Computed values

Compound	System	Theory	Remark	Result
β-Si$_{3}$N$_{4}$(0001) with 6.0 surface NH$_{2}$ and 6.0 surface NH species per square nanometre	reaction N-H* + InMe3 → N-InMe2* + CH4 (first ligand exchange), periodic surface cell, 1.50 nm²	transition-state theory on r2SCAN+rVV10	this method missed its lab check on barriers	log10 of the rate constant in s⁻¹ from the adsorbed state at 400 °C 3.9
CH$_{2}$CHNH$_{2}$ on the Ni/Si-terminated NiSi(010) surface (b < a < c setting)	-	detailed balance with unit sticking on rev-vdW-DF2	this method missed its lab check on binding energies	base-10 logarithm of the desorption rate constant in s⁻¹ at 200 °C -5.6; base-10 logarithm of the desorption rate constant in s⁻¹ at 300 °C -1.3; base-10 logarithm of the desorption rate constant in s⁻¹ at 400 °C 1.7
gas-phase ligand exchange Cu(acac)2 + AlH(CH3)2 → CuH(acac) + Al(acac)(CH3)2	acac: acetylacetonate	r2SCAN-D4//ωB97X-D3(BJ)	not checked against measurements	transition-state enthalpy at 298 K (relative to the separated reactants, doublet path, step 1 of 2) -107.1 kJ/mol
C on B's site beside C on N's site in free-standing monolayer h-BN	-	rev-vdW-DF2	-	equilibrium charge state at midgap 0.00 e